First-principles data

HfTaSnS6 [P3m1], Se substituting for S (site 3 of 6), 1 in 24 by r²SCAN -> DOS within ~0.4 eV of EF 0.230 states/eV per atom
tetragonal SnYb2Ge2 [P4/mbm, tetragonal], Zn-on-Ge substitution, 1 in every 12 substituted by SG4 (remark: doubtful) -> DOS within ~0.4 eV of EF 0.392 states/eV per atom
monoclinic Co8Nb3Ta5 [Cm, monoclinic] by GGA-PBEsol -> DOS within ~0.4 eV of EF 0.725 states/eV per atom, energy relative to the composition-weighted average of TaCo and NbCo in their Cmcm forms 0.340 meV/atom
K2AgCuF6 [I4/mmm] by DFT-LDA -> DOS within ~0.4 eV of EF 0.309 states/eV per atom
MgSc3Pt2 [Pmc21], neutral Mg-on-Pt antisite (next to 4 Mg and 5 Sc), 24-atom cell by HSE03 -> DOS within ~0.4 eV of EF 0.645 states/eV per atom
hexagonal Ir6WNb [P-6m2, hexagonal], Ti-on-W substitution, 1 in every 6 substituted by GGA-PBEsol -> DOS within ~0.4 eV of EF 0.435 states/eV per atom
tetragonal La8Sb5Te [I-4, tetragonal], Pb-on-Sb substitution (site 2 of 2), 1 in every 10 substituted by HSE -> DOS within ~0.4 eV of EF 0.795 states/eV per atom
PtNbSe2Te2, two-dimensional (2D) nanosheet by rSCAN -> DOS within ~0.4 eV of EF 0.483 states/eV per atom
TiRh3 [Pm-3m], Cr substituting for Ti, 1 in 8 by r²SCAN -> DOS within ~0.4 eV of EF 0.787 states/eV per atom
Cr5Al [Cmmm], Ge substituting for Al, 1 in 4 by GGA-PBEsol (remark: doubtful: the moment doesn't fit the electron count, so bands are partly filled on this k-mesh) -> DOS within ~0.4 eV of EF 0.613 states/eV per atom, spin polarization near the Fermi level 2.54 %, net magnetic moment of the simulation cell (spin only) 9.839 μB, maximum atom-resolved spin moment 1.506 μB
full-Heusler HfNi2Sn [Fm-3m], Ta substituting for Hf, 1 in 8 by HSE -> DOS within ~0.4 eV of EF 0.294 states/eV per atom
Ba2Ag4BiAs3 [P-4m2], neutral Ag-on-As antisite (4-fold site), 30-atom cell by r²SCAN+SOC -> DOS within ~0.4 eV of EF 0.264 states/eV per atom
rhombohedral AlInAg6 [R-3, rhombohedral] by MS0 -> DOS within ~0.4 eV of EF 0.261 states/eV per atom
rhombohedral Ir3S8 [R-3, rhombohedral] by rVV10 -> DOS within ~0.4 eV of EF 0.250 states/eV per atom
MoWTe4 [Pmn21] by r²SCAN+D3(BJ) -> DOS within ~0.4 eV of EF 0.253 states/eV per atom, energy relative to the composition-weighted average of MoTe2 and WTe2 in their P21/m forms -0.173 meV/atom
La8P3Se5 [R-3m], neutral P-on-Se antisite (site 3 of 3), 32-atom cell by GGA-PBEsol -> DOS within ~0.4 eV of EF 0.413 states/eV per atom
monoclinic Hf3Se4Te2 [C2/m, monoclinic], neutral Hf vacancy (next to 3 Se and 3 Te), 27-atom host supercell by rVV10 -> DOS within ~0.4 eV of EF 0.112 states/eV per atom
rhombohedral Y8CP3Se3 [R-3m, rhombohedral] by HSE -> DOS within ~0.4 eV of EF 0.388 states/eV per atom
Sr6Ga9Al14Zn [C222] by optPBE-vdW -> DOS within ~0.4 eV of EF 0.260 states/eV per atom
rhombohedral GaMn [R-3m, rhombohedral] by GGA-PBEsol -> DOS within ~0.4 eV of EF 0.914 states/eV per atom, spin polarization near the Fermi level 23.15 %, maximum atom-resolved spin moment 1.990 μB
ZrN [I4/mmm], neutral Zr vacancy, under +1.6% of biaxial strain in the (001) plane, 32-atom cell by GGA-PBEsol -> DOS within ~0.4 eV of EF 0.327 states/eV per atom
hexagonal SnCu3 [P63/mmc, hexagonal] by rMS-RPBEl -> DOS within ~0.4 eV of EF 0.263 states/eV per atom
Nb2Pt9Al [P4/mmm], Au substituting for Pt (site 3 of 4), 1 in 18 by TM -> DOS within ~0.4 eV of EF 0.792 states/eV per atom
tetragonal PtIr3Sr4Si4 [I-42m, tetragonal] by optPBE-vdW -> DOS within ~0.4 eV of EF 0.445 states/eV per atom
orthorhombic FeUSi [Pnma, orthorhombic] by DFT-LDA -> DOS within ~0.4 eV of EF 1.616 states/eV per atom
hexagonal Rh3Ir3Mo2 [P-6m2, hexagonal] by GGA-PBEsol -> DOS within ~0.4 eV of EF 0.720 states/eV per atom
6R-tantalum(IV) sulfide, Mo-on-Ta substitution (site 1 of 2), 1 in every 8 substituted by r²SCAN (remark: doubtful: the cells may differ in a second way, such as a distortion that only some of them made, so their differences needn't come from the stated change) -> DOS within ~0.4 eV of EF 0.529 states/eV per atom
tetragonal In6Pd [P4/mmm, tetragonal], neutral In vacancy (site 1 of 3), 28-atom host supercell by r²SCAN -> DOS within ~0.4 eV of EF 0.440 states/eV per atom
monoclinic PdTa2Se6 [C2/m, monoclinic], neutral Pd vacancy, 45-atom host supercell by rVV10 -> DOS within ~0.4 eV of EF 0.300 states/eV per atom
MgYPd [P-62m], Ag substituting for Mg, 1 in 9 by GGA-PBEsol -> DOS within ~0.4 eV of EF 0.719 states/eV per atom
monoclinic Al2Ga4Ca3 [C2/m, monoclinic] by r²SCAN -> DOS within ~0.4 eV of EF 0.358 states/eV per atom
hexagonal Sn2Pd4CaSr [P-6m2, hexagonal] by vdW-DF2 -> DOS within ~0.4 eV of EF 0.507 states/eV per atom